DFT results

- ordered In<sub>2</sub>S<sub>1.5</sub>Se<sub>1.5</sub> (Pm): r2SCAN+D3(BJ) cell volume per atom 25 Å³/atom